When the reaction N2H4 → NHNH2* + H* (dissociative adsorption) on bare Si(100), with buckled dimers (p(2×2)) (A_cell = 1.18 nm²) is calculated with rev-vdW-DF2//r2SCAN+rVV10 (remark: not checked against measurements), the reactant adsorption energy (negative if bound) is -1.69 eV, the relative energy of the product (non-interacting reactants taken as zero) is -1.99 eV and the reaction energy (from the separated reactants to the product, at the best site found) is -2.50 eV.